alpha-quartz silicon dioxide (P3_221, #154), defect pair of a magnesium-for-silicon substitution and a tin-for-silicon substitution, M_tot = 1 μ_B at q = -1, M_tot = 0 μ_B at q = -2, metastable state at q = -2 / HSE06 (remark: such barriers missed their lab check, and real ones can be far lower) / electron capture barrier E_b (classical, CCD, initial charge state q = -1) 0.94 eV / Marcus barrier for electron capture in charge state -1 1.66 eV
monoclinic hafnium dioxide, nitrogen-for-oxygen substitution, O site surrounded by 3 Hf atoms averaging 2.08 Å away, m_tot(q = +4) = 1 μB, m_tot(q = +3) = 0 μB, q = +4 not in its ground-state configuration / HSE06 (remark: it has rearranged away from the named sites; one charge is never the lowest (negative U); the host also self-traps holes; such barriers missed their lab check, and real ones can be far lower) / classical hole capture barrier at charge +3 from the configuration coordinate diagram 0.01 eV / E_b (Marcus), hole capture, q = +3 0.01 eV
wurtzite gallium(III) nitride, palladium-for-gallium substitution, μ_tot(q = +1) = 2 μB, μ_tot(q = 0) = 3 μB / HSE06 (remark: such barriers missed their lab check, and real ones can be far lower) / electron capture barrier E_b (classical, CCD, initial charge state q = +1) 1.83 eV / Marcus barrier for electron capture in charge state +1 2.42 eV / E_b (Marcus), hole capture, q = 0 0.00 eV
monoclinic gallia, defect pair of a vacancy on the oxygen sublattice and a vacancy on the oxygen sublattice, O sites with 3 Ga ligands, mean bond length 1.91 Å, and 4 Ga ligands, mean bond length 2.01 Å, net spin moment 1 μB when the charge is +3 and 0 μB when it is +2, metastable geometry at charge +2 / DD-r²SCAN (remark: one charge is never the lowest (negative U); the pair isn't bound at some charges; the host also self-traps holes; such barriers missed their lab check, and real ones can be far lower) / classical hole capture barrier at charge +2 from the configuration coordinate diagram 0.34 eV / E_b (Marcus), hole capture, q = +2 0.20 eV